monoclinic RhI2Cl (C2/m) was studied in HSE06, where its computed band gap equals 1.82 eV.